{"formula": "orthorhombic Ba3PbTe4", "sg": "Pmmm, orthorhombic", "xc": "r2SCAN+rVV10", "remark": "with spin-orbit coupling", "energy above competing phases [meV/atom]": 31}